Compound & Symmetry & System & Theory & Remark & CBM depth below vacuum [eV] \\
\hline
Ag2Al2SSe3 & C2 & (100) surface, 5.4 Å film & PBEsol & - & 4.97 \\
antifluorite Mg2Ge & Fm-3m & (110) face, d_slab = 6.7 Å & HISS & - & 3.96 \\
AgInSeTe & Cc & (010) surface, 4.4 Å film & TASK & - & 3.26 \\
MgSbSe2Br & - & (110) slab, about 11 Å thick, orientation given in the ordered crystal's axes, with iodine in place of the outermost bromine & WC & - & 4.18 \\
RaAs2O6 & P-31m & (10-11) face, d_slab = 7.0 Å & PBEsol & - & 2.84 \\
Mg2NiBr6 & C2/m & 2D sheet, N = 2 layers & rVV10 & - & 5.50 \\
AgSbS2 & P2/c & (001) face, d_slab = 10.8 Å & HSE06 & - & 3.78 \\
Ag2V3S6Se & P-62m & (10-10) face, d_slab = 9.4 Å & r²SCAN & doubtful & 4.81 \\
AlB2N3 & P63/mcm & 2D sheet, N = 5 layers & LDA & - & 2.51 \\
UCdO4 & Cmmm & (010) face, d_slab = 10.6 Å & r²SCAN & - & 4.90 \\
TaIrO4 & C2/m & (100) surface, 11.9 Å film & HSE06 & - & 4.74 \\
NaAlP2Se6 & C2 & 2D sheet, N = 3 layers & HSE06+D3 & - & 3.70 \\
TiS3 & - & neutral S-on-Ti antisite in a sheet, 32-atom cell & rev-vdW-DF2 & doubtful & 5.11 \\
La2OS2 & Cmc21 & (010) face, d_slab = 7.6 Å & HSE06 & - & 2.30 \\
Mg2AgAlS4 & I-42m & (100) surface, 14.2 Å film & HSE06 & - & 4.44 \\
Ba2CuP2O8 & - & (001) slab, ~13 Å thick & HISS & not the ground state & 2.67 \\
HfSn2S4Se2 & C2/m & 2D sheet, N = 3 layers & HSE06+D3(BJ) & - & 5.37 \\
Hg2ZnTe3 & Cc & (010) face, d_slab = 13.5 Å & N12 & - & 4.07 \\
LiSnBr3 & - & 2D sheet & r²SCAN+D3(BJ) & - & 3.48 \\
In2AlNP2 & Imm2 & (100) face, d_slab = 9.4 Å & HSEsol & - & 4.08 \\
SbSe2 & - & sheet & PBEsol & - & 4.07 \\
PbSnS2 & C2/m & (010) surface, 4.1 Å film & WC & - & 3.20 \\
ordered PbS0.4Se0.2Te0.4 & Imm2 & (010) face, d_slab = 9.3 Å & LDA & - & 4.06 \\
HgZnTe2 & I-42d & (110) surface, 13.4 Å film & PBEsol & - & 4.12 \\
AgSn2As3 & Cc & (010) face, d_slab = 19.2 Å & HISS & - & 4.61 \\
Mg2HgSe3 & Cc & (010) surface, 12.7 Å film & HSE06 & - & 4.08 \\
CaMg5Se6 & C2/m & (010) face, d_slab = 17.6 Å & N12 & - & 3.79 \\
CaTi2WO8 & C2/m & (110) face, d_slab = 14.1 Å & r²SCAN & - & 5.27 \\
ordered In0.2Al0.8As0.4Sb0.6 & Cm & (010) face, d_slab = 4.3 Å & PBEsol & - & 3.77 \\
ScTlGeCl6 & - & (11-20) slab, about 10 Å thick, orientation given in the ordered crystal's axes, with bromine in place of the outermost chlorine & PBEsol & - & 3.68 \\
Ga2PSb & Cm & (010) surface, 10.2 Å film & r²SCAN & - & 4.09 \\
SbAlTe3 & P21/m & (010) face, d_slab = 6.1 Å & HSE06 & - & 4.28 \\